Task: estimate the DFT-PBEsol result for CsPbBrCl2 (space group P4/mmm) (remark: doubtful: the cell and its end members may not have kept one structure).
Answer: alloy formation enthalpy from the Pm-3m parent compounds CsPbBr₃ and CsPbCl₃ 1.626 meV/atom

Q: What does DFT (LDA) give for Cs₂Pb₂Br₃Cl₃ (space group #69) (remark: doubtful: it includes the strain energy of another functional's geometry)?
A: The alloy formation enthalpy from the Pm-3m parent compounds CsPbBr₃ and CsPbCl₃ is 1.881 meV/atom.